First-principles data

amorphous Sb25Se75 / r²SCAN+rVV10 (remark: a learned potential made the glass) / isochoric specific heat capacity from harmonic phonons at 100 K: 0.211 J/(g K) / isochoric specific heat capacity from harmonic phonons at 150 K: 0.242 J/(g K) / isochoric specific heat capacity from harmonic phonons at 200 K: 0.257 J/(g K) / isochoric specific heat capacity from harmonic phonons at 250 K: 0.264 J/(g K) / isochoric specific heat capacity from harmonic phonons at 300 K: 0.268 J/(g K) / isochoric specific heat capacity from harmonic phonons at 400 K: 0.272 J/(g K)
SbTeS glass (atomic ratio Sb:Te:S = 59:12:29) / r²SCAN+rVV10 (remark: a learned potential made the glass) / isochoric specific heat capacity from harmonic phonons at 100 K: 0.191 J/(g K) / isochoric specific heat capacity from harmonic phonons at 150 K: 0.221 J/(g K) / isochoric specific heat capacity from harmonic phonons at 200 K: 0.235 J/(g K) / isochoric specific heat capacity from harmonic phonons at 250 K: 0.243 J/(g K) / isochoric specific heat capacity from harmonic phonons at 300 K: 0.247 J/(g K) / isochoric specific heat capacity from harmonic phonons at 400 K: 0.252 J/(g K)
amorphous Ge50Ga20S30 / r²SCAN+rVV10 (remark: a learned potential made the glass) / isochoric specific heat capacity from harmonic phonons at 100 K: 0.237 J/(g K) / isochoric specific heat capacity from harmonic phonons at 150 K: 0.309 J/(g K) / isochoric specific heat capacity from harmonic phonons at 200 K: 0.348 J/(g K) / isochoric specific heat capacity from harmonic phonons at 250 K: 0.369 J/(g K) / isochoric specific heat capacity from harmonic phonons at 300 K: 0.383 J/(g K) / isochoric specific heat capacity from harmonic phonons at 400 K: 0.397 J/(g K)
amorphous Sn47Ga25Zn23In5 oxide / r²SCAN+rVV10 (remark: a learned potential made the glass) / isochoric specific heat capacity from harmonic phonons at 100 K: 0.178 J/(g K) / isochoric specific heat capacity from harmonic phonons at 150 K: 0.263 J/(g K) / isochoric specific heat capacity from harmonic phonons at 200 K: 0.329 J/(g K) / isochoric specific heat capacity from harmonic phonons at 250 K: 0.378 J/(g K) / isochoric specific heat capacity from harmonic phonons at 300 K: 0.414 J/(g K) / isochoric specific heat capacity from harmonic phonons at 400 K: 0.461 J/(g K)
SiAsTe glass (atomic ratio Si:As:Te = 23:17:60) / r²SCAN+rVV10 (remark: a learned potential made the glass) / isochoric specific heat capacity from harmonic phonons at 100 K: 0.178 J/(g K) / isochoric specific heat capacity from harmonic phonons at 150 K: 0.209 J/(g K) / isochoric specific heat capacity from harmonic phonons at 200 K: 0.227 J/(g K) / isochoric specific heat capacity from harmonic phonons at 250 K: 0.237 J/(g K) / isochoric specific heat capacity from harmonic phonons at 300 K: 0.244 J/(g K) / isochoric specific heat capacity from harmonic phonons at 400 K: 0.250 J/(g K)
Ti18.1Ta13.1O68.8 glass / r²SCAN+rVV10 (remark: a learned potential made the glass) / isochoric specific heat capacity from harmonic phonons at 100 K: 0.162 J/(g K) / isochoric specific heat capacity from harmonic phonons at 150 K: 0.253 J/(g K) / isochoric specific heat capacity from harmonic phonons at 200 K: 0.325 J/(g K) / isochoric specific heat capacity from harmonic phonons at 250 K: 0.379 J/(g K) / isochoric specific heat capacity from harmonic phonons at 300 K: 0.420 J/(g K) / isochoric specific heat capacity from harmonic phonons at 400 K: 0.474 J/(g K)
GeTeSe glass (atomic ratio Ge:Te:Se = 45:16:39) / r²SCAN+rVV10 (remark: a learned potential made the glass) / isochoric specific heat capacity from harmonic phonons at 500 K: 0.292 J/(g K) / isochoric specific heat capacity from harmonic phonons at 600 K: 0.294 J/(g K)
amorphous Fe69Co15Ta10Zr6 / r2SCAN meta-GGA (remark: a learned potential made the glass) / isochoric specific heat capacity from harmonic phonons at 500 K: 0.340 J/(g K) / isochoric specific heat capacity from harmonic phonons at 600 K: 0.343 J/(g K)
Hf–La–Si–O–N glass (19.3 at.% Hf, 15 at.% La, 4.2 at.% Si, 45.5 at.% O and 16 at.% N) / r²SCAN+rVV10 (remark: a learned potential made the glass) / isochoric specific heat capacity from harmonic phonons at 500 K: 0.339 J/(g K) / isochoric specific heat capacity from harmonic phonons at 600 K: 0.350 J/(g K)
ZrFe glass (atomic ratio Zr:Fe = 76:24) / r2SCAN meta-GGA (remark: a learned potential made the glass) / isochoric specific heat capacity from harmonic phonons at 500 K: 0.297 J/(g K) / isochoric specific heat capacity from harmonic phonons at 600 K: 0.299 J/(g K)
GaSe glass (atomic ratio Ga:Se = 24:76) / r²SCAN+rVV10 (remark: a learned potential made the glass) / isochoric specific heat capacity from harmonic phonons at 100 K: 0.225 J/(g K) / isochoric specific heat capacity from harmonic phonons at 150 K: 0.269 J/(g K) / isochoric specific heat capacity from harmonic phonons at 200 K: 0.291 J/(g K) / isochoric specific heat capacity from harmonic phonons at 250 K: 0.302 J/(g K) / isochoric specific heat capacity from harmonic phonons at 300 K: 0.309 J/(g K) / isochoric specific heat capacity from harmonic phonons at 400 K: 0.316 J/(g K)
amorphous Sb58Ge5S37 / r²SCAN+rVV10 (remark: a learned potential made the glass) / isochoric specific heat capacity from harmonic phonons at 100 K: 0.200 J/(g K) / isochoric specific heat capacity from harmonic phonons at 150 K: 0.238 J/(g K) / isochoric specific heat capacity from harmonic phonons at 200 K: 0.257 J/(g K) / isochoric specific heat capacity from harmonic phonons at 250 K: 0.267 J/(g K) / isochoric specific heat capacity from harmonic phonons at 300 K: 0.274 J/(g K) / isochoric specific heat capacity from harmonic phonons at 400 K: 0.280 J/(g K)